Simulation summary

trigonal NiSnSb2 (space group P3m1), (11-20)-oriented surface, 6.1 Å thick film by PBEsol -> workfunction 4.52 eV
tetragonal YCuP (space group I4_1md), (110)-oriented surface, 4.1 Å thick film by r²SCAN -> workfunction 3.23 eV